{"formula": "baddeleyite (ZrO2)", "case": "point defect As_O, O site, CN = 3 (Zr), d_avg = 2.09 Å, M = 1 μB (q = +6), 0 μB (q = +5), metastable at q = +6", "xc": "HISS", "remark": "it has rearranged away from the named sites; one charge is never the lowest (negative U); an unsure charge correction; the host itself traps this carrier about as well; this method missed its lab check", "(6+/5+) defect level above the top of the valence band [eV]": 0.44, "(6+/5+) defect level below the bottom of the conduction band [eV]": 5.69}
{"formula": "h-BN", "sg": "P63/mmc", "case": "B on N's site next to N on B's site, at the measured lattice, charge -1, spin 1/2, about C1 symmetry, nucleus: B with 3 N at 1.41 to 1.43 Å, 2.37 Å from the atom with the most spin", "xc": "HSE06", "remark": "this charge is never the stable one; in a test radical the isotropic part was over 25% off the all-electron value", "principal ¹¹B hyperfine coupling constant of smallest magnitude [MHz]": -0.23, "intermediate-magnitude principal value of A(¹¹B) [MHz]": 1.34, "boron-11 HFC principal value (largest in magnitude) [MHz]": 6.72, "core-polarization contribution to the ¹¹B isotropic hyperfine coupling constant [MHz]": -3.85}
{"formula": "Cl_O in amorphous In-Ga oxide (In:Ga = 3:1)", "case": "O site originally coordinated by two Ga (1.89, 1.98 Å) and two In (2.15, 2.45 Å), Fermi level at the CBM, relative to ½Cl2 and ½O2", "xc": "HSE06 (relaxed in HSE06)", "remark": "a learned potential made the glass; not checked against measurements; one site in one model; includes a lasting rearrangement of the glass", "formation energy of the defect in the +1 charge state [eV]": 1.91}
{"formula": "wurtzite AlN", "sg": "P63mc", "case": "point defect Os_Al, total magnetic moment 3 μB for q = -2 and 2 μB for q = -3", "xc": "r2SCAN", "remark": "such values missed their lab check", "ΔE_rel at q = -2, initial geometry q = -3 [eV]": 0.88, "S (q = -2, from the q = -3 geometry)": 35, "ħω_eff, charge state q = -2, along the -2/-3 configuration coordinate [meV]": 20, "ΔE_rel at q = -3, initial geometry q = -2 [eV]": 0.92, "S (q = -3, from the q = -2 geometry)": 31, "ħω_eff, charge state q = -3, along the -2/-3 configuration coordinate [meV]": 24}
{"formula": "surface reaction SiCl4_ad → SiCl3_ad + Cl_ad on Si-terminated NbSi2(10-12) in the presence of 5.2 coadsorbed I per nm²", "case": "A = 1.53 nm²", "xc": "harmonic transition-state theory on rev-vdW-DF2", "remark": "this method missed its lab check on clean surfaces' barriers; the surface itself rearranges; may be too fast, as any rise to the separated fragments isn't counted", "log10 kf(200 °C) in s⁻¹": -0.8, "log10 kf(300 °C) in s⁻¹": 1.4, "log10 kf(400 °C) in s⁻¹": 3.0, "base-10 logarithm of the reaction probability per incident gas molecule at 300 °C, if not blocked by the layer": -10.7}
{"formula": "gaseous IF2", "case": "name: iodine difluoride", "xc": "binary-encounter-Bethe (BEB) theory on Hartree-Fock orbitals with an ωB97M-V threshold", "remark": "this method missed its lab check", "maximum total electron-impact ionization cross section [Å²]": 5.85}
{"formula": "amorphous indium gallium zinc oxide with an atomic ratio of In:Ga:Zn = 4:1:1", "case": "In atom (bonded to 5 O and 1 H; to 6 O without the defect; 2.06 Å from the defect) at an O vacancy holding two H (charge +2; as one H on metal and a hydroxyl; the missing O was bonded to 3 In and 1 Zn; nearest metals In at 2.1 Å, In at 2.3 Å, Zn at 2.3 Å, In at 2.6 Å and Ga at 3.3 Å)", "xc": "r2SCAN", "remark": "not checked against measurements; a learned potential made the glass; without the cell's charged background, about 0.2 eV higher per unit of positive charge; with the core hole its sign may differ", "initial-state In 1s core-level binding energy shift relative to the In average in the defect-free film [eV]": 0.20, "In 1s binding energy shift in the initial-state approximation, relative to the same atom without the defect [eV]": 0.65}
{"formula": "gas-phase protolysis MoH(CH3O)Cp2 + CH3OH → Mo(CH3O)2Cp2 + H2", "xc": "ωB97X-D3(BJ)", "bond length r(Mo–H) (reactant 1, reacting bond) [Å]": 1.66, "Mayer bond order of the reacting Mo-H bond in the first reactant": 0.84, "Hirshfeld charge of Mo in the first reactant [e]": 0.49, "length of the hydrogen–oxygen bond that reacts in the second reactant [Å]": 0.96, "second-reactant Mayer bond order for the H–O bond that undergoes reaction": 0.98}
{"formula": "gaseous CoCp(C4H6)", "case": "name: (butadiene)(cyclopentadienyl)cobalt", "xc": "binary-encounter-Bethe (BEB) theory on Hartree-Fock orbitals with an ωB97M-V threshold", "remark": "not checked against measurements; its ionization threshold is unsure", "maximum total electron-impact ionization cross section [Å²]": 23.8, "electron impact energy at maximum σ_ion [eV]": 82}
{"formula": "Mn at the Σ7 (321)[-111] symmetric tilt grain boundary in bcc Mo", "case": "substituting for Mo, 1.08 solute atoms per nm²", "xc": "PBEsol", "remark": "the functionals differ on the solute's moment", "magnetic moment of the Mn solute [Bohr magnetons]": 1.16}
{"formula": "a-SiC:H with 42 at.% H (modeled as Si40C44H60)", "case": "reaction Si-Si + H2S → Si-SH + H-Si of one molecule with one Si-Si bond, on average for 3 bonds taken as representative", "xc": "r²SCAN+rVV10", "remark": "this method missed its lab check on reaction energies; the glass is a bond-switching model; many such bonds gave no path", "reaction energy ΔE referenced to the isolated molecule and the bare glass, negative if favorable [eV]": 0.92}
{"formula": "β-Si3N4", "case": "C_Si-Hf_Si, overall spin moment 1 μB when the defect charge is +1, 0 μB when it is 0, metastable arrangement when it is 0", "xc": "HSE06 + one-dimensional multiphonon theory", "remark": "from an extrapolated curve; such values missed their lab check badly, and real capture can be far faster", "direct NMP hole capture cross section, 300 K, charge state 0 [cm²]": 1.2e-14, "direct NMP hole capture cross section, 150 K, charge state 0 [cm²]": 1.7e-14, "direct NMP hole capture cross section, 450 K, charge state 0 [cm²]": 9.3e-15, "hole capture coefficient Cp at 300 K by direct multiphonon capture, initial charge state 0 [cm³/s]": 1.4e-07, "activation energy of the hole capture cross section near 300 K for charge state 0 [eV]": -0.01}